With DFT-PBEsol, we obtain for a Sb dopant on a Mg site in perovskite potassium magnesium fluoride (Pm-3m, #221) (1 in every 7 substituted) a lattice constant a of 4.079 Å, a mean distance from the doped site to its 6 nearest neighbours of 2.273 Å and a change in volume per atom of 7.162 %. Calculations on TaNb3O10 (Cm) with DFT-r2SCAN yield a volume of 13.8 Å³/atom. With r²SCAN+rVV10, we obtain for rhombohedral GeBi2Te4 (R3m, #160) a lattice constant a of 4.316 Å and a lattice constant c of 42.49 Å. Calculations on a Ga dopant on a Si site in tetragonal cobalt orthosilicate (I41/amd, #141) (1 in every 4 substituted) with AM05 yield a density of states within about 0.4 eV of the Fermi level of 0.632 states/eV per atom, a spin polarisation near the Fermi level of -90.29 %, a net spin moment of the cell of 25 μB and a largest spin moment on one atom of 2.644 μB. With mBJ, we obtain for a neutral P interstitial in α-cadmium diphosphide (24-atom host supercell) (remark: doubtful) a net spin moment of the cell of 0.333 μB and a largest spin moment on one atom of 0.087 μB. With rSCAN, we obtain for the (11-20) surface plane of rhombohedral InBP2 (R3m, #160) (7.4 Å thin film) (remark: doubtful: it includes the strain energy of another functional's geometry) a surface energy of 0.24 J/m2. Calculations on a neutral Ba vacancy defect in monoclinic Ba2BiSb2 (C2/m, #12) (supercell size: 25 atoms, reference: pure elements) with optB88-vdW yield a formation energy of 3.37 eV. With SevenNet-0 (machine-learned potential), we obtain for cubic BeFeCoSi (F-43m, #216) a shear modulus (Hill average) of 60.23 GPa, a Young's modulus (Hill average) of 164.8 GPa, an elastic constant C11 of 262.3 GPa, an elastic constant C12 of 180.4 GPa, an elastic constant C44 of 78.01 GPa and a Poisson's ratio (Hill average) of 0.368. Calculations on a Sb dopant on a Te site (site 1 of 2) in trigonal In3GaTe2Se2 (P3m1, #156) (1 in every 8 substituted) with PBE+D3(BJ) yield a lattice constant a of 4.117 Å, a lattice constant c of 16.92 Å, a mean distance from the doped site to its 3 nearest neighbours of 2.801 Å and a change in volume per atom of -0.875 %. With DFT-PBEsol, we obtain for the (111) surface plane of L12 Fe3Pt (Pm-3m, #221) (4.2 Å thin film) a density of states within about 0.2 eV of the Fermi level of 1.251 states/eV per atom, a spin polarisation near the Fermi level of -59.82 % and a largest spin moment on one atom of 2.795 μB. With PBE+D3, we obtain for a two-dimensional (2D) nanosheet of rhombohedral In2TeSe (R3m, #160) (number of layers: 2) (remark: doubtful) an electron affinity of 3.87 eV. Calculations on the (11-20) surface plane of rhombohedral sodium yttrium sulfide (R-3m, #166) (9.8 Å thin film) with DFT-PBE yield an ionization energy of 4.71 eV. With optB88-vdW, we obtain for the (100) surface plane of orthorhombic platinum silicide (8.4 Å thin film) (remark: doubtful) a density of states within about 0.2 eV of the Fermi level of 0.337 states/eV per atom. Calculations on monoclinic TiSnGe4O12 (C2, #5) with revTPSS yield a formation energy of -1.87 eV/atom. Calculations on a (110) thin film of Ni2AuSn (t ≈ 9 Å, outermost Sn atoms replaced with Sb) with DFT-PBEsol yield a work function of 4.78 eV. With r²SCAN+D4, we obtain for a two-dimensional (2D) nanosheet of rhombohedral InGaSSe (R3m, #160) (number of layers: 3) (remark: doubtful) an ionization energy of 5.11 eV. With PBE+D3(BJ), we obtain for monteponite (cadmium oxide) (remark: doubtful) a shear modulus (Hill average) of 55.75 GPa, a Young's modulus (Hill average) of 147.7 GPa, an elastic constant C11 of 224.3 GPa, an elastic constant C12 of 98.57 GPa, an elastic constant C44 of 51.45 GPa and a Poisson's ratio (Hill average) of 0.325. With DFT-PBE, we obtain for a Cu dopant on a Mn site in tetragonal KMn2As2 (I4/mmm, #139) (1 in every 10 substituted) a lattice constant a of 3.981 Å, a lattice constant c of 13.98 Å, a mean distance from the doped site to its 4 nearest neighbours of 2.454 Å and a change in volume per atom of 0.403 %. With DFT-PBEsol, we obtain for the (100) surface of Ta2Ga3 (P4/m) (9.5 Å film) a mean distance to the nearest neighbour of 2.679 Å, a distance between the film's outermost nuclei of 8.568 Å and a shortest distance between two atoms of 2.611 Å. Calculations on a (110) thin film of cobalt (t ≈ 9 Å, outermost Co atoms replaced with Fe) with DFT (LDA) yield a net magnetic moment of 1.93 μB/atom. Calculations on a Sn dopant on an Al site (12-fold site) in cubic Ti6Pt7Al16 (Fm-3m, #225) (1 in every 16 substituted) with DFT-PBE yield a substitution energy of 1.67 eV. Calculations on cubic Sc4As3P (Pm-3m, #221) with PET-OMat-S (machine-learned potential) yield a volume of 20.2 Å³/atom. With PW91, we obtain for Al4SbPAs2 (Pm) a hole mass (harmonic mean over directions) of 0.263 m_e. Calculations on the (101) surface of rutile SnO2 (P42/mnm) (10.8 Å film) with HSE06@PBE yield a computed smallest direct gap of 1.993 eV. As measured, bulk SnO2 (P42/mnm) has a band gap of 3.6 eV (bulk).